Computed values

PBEsol predicts that an orthorhombic BiAlO3(100) slab (Pnma) (slab thickness = 8.1 Å) has a surface energy γ of 1.12 J/m².
PBEsol gives a tetragonal Rb2NaLaF6(100) slab (I4/m) (slab thickness = 9.5 Å) a surface energy γ of 0.44 J/m².